Simulation summary

sinoite (disilicon dinitride oxide), Zn atom occupying a Si lattice site (Zn_Si) | DD-RSH-CAM (remark: the host's gap may be too wide) | (+2/+1) defect level above the top of the valence band: 0.75 eV | (+2/+1) defect level below the bottom of the conduction band: 7.36 eV | (+1/0) defect level above the top of the valence band: 1.54 eV | (+1/0) defect level below the bottom of the conduction band: 6.57 eV | (0/-1) defect level above the top of the valence band: 2.34 eV | (0/-1) defect level below the bottom of the conduction band: 5.77 eV
a free-standing (110) film of 4 cation layers cut from tetragonal (P42/nmc) HfO2, indexed on a 3.6 × 3.6 × 5.2 Å cell, with 2 × (O replaced by 2 F) on each face per 26 Å² cell | r2SCAN on r2SCAN+rVV10 geometries (remark: not checked against measurements; the film left that phase as it relaxed, and what it became depends on the search; the bare film was held to its symmetry) | ΔE per O → 2 F exchange vs. the bare slab (HF in, H2O out, negative if favorable): -3.266 eV
α-Al2O3 [R-3c], Hf on Al's site next to interstitial H, charge 0, C3 symmetry, local vibrational mode: the 2nd highest of 2, 2-fold degenerate | r²SCAN | fraction of the mode's kinetic energy localized on the defect's H atom: 0.93
gas-phase ion-pair formation e⁻ + RuMeF → RuF⁺ + CH3⁻ + e⁻ | ωB97M-V//ωB97X-D3(BJ) (remark: not checked against measurements) | 0 K thermochemical limit for the reaction: 10.60 eV
clean β-Si3N4(0001) slab, Cl atom (in Cl3Hf; bonded to Hf, and to Si of the surface; one of 3 alike) of the adsorbed product of the step HfCl4 → HfCl3* + Cl*, adsorbate coverage of 0.67 per nm² | r2SCAN ΔSCF on r2SCAN+rVV10 geometries (remark: its lab check passed, but had no case like this; the surface is metastable, as it has a lower form; the product may have lower forms) | Cl 2p3/2 binding energy (referenced to the vacuum level of the adsorbate-free surface, calibrated to one measured line): 206.00 eV
zinc-blende gallium(III) antimonide, Ge atom occupying a Sb lattice site (Ge_Sb), defects of charge -1 at 1 × 10²⁰ cm⁻³, no scattering by free electrons or holes | PBEsol (partly with r2SCAN force constants) + T-matrix and Boltzmann transport (remark: the same calculation in r2SCAN missed its lab check on dopants that give free carriers; the host's gap nearly or wholly closes in this functional) | mean rate of pure mass-difference scattering of phonons by defects at 0.5 THz: 0.011 ns⁻¹ | mean rate of pure mass-difference scattering of phonons by defects at 1 THz: 0.24 ns⁻¹ | mean rate of pure mass-difference scattering of phonons by defects at 1.5 THz: 3.5 ns⁻¹ | mean rate of pure mass-difference scattering of phonons by defects at 2 THz: 7.8 ns⁻¹ | mean rate of pure mass-difference scattering of phonons by defects at 3 THz: 2.9 ns⁻¹
4H-carborundum [P63mc], Ti atom occupying a Si lattice site paired with a vacant C site (Ti_Si–Va_C), 4H polytype, charge -1, spin 1/2, on the hexagonal site of C and the quasi-cubic site of Si, about Cs symmetry, nucleus: Ti with 3 C at 2.07 to 2.19 Å and 1 Si at 2.63 Å, part of the defect and with the most spin | PBEsol on HSE06 geometries | spin-up minus spin-down electron count in the atom's Voronoi cell: 0.279 electrons
zinc-blende SiGe, Cu atom occupying a Si lattice site (Cu_Si), an ordered alloy, charge -2, spin 1/2, about Cs symmetry, nucleus: Cu with 4 Ge at 2.32 to 2.36 Å, part of the defect, 2.36 Å from the atom with the most spin | HSE06 (remark: not checked against measurements) | copper-63 quadrupolar coupling constant: -44.1 MHz | EFG asymmetry parameter η: 0.38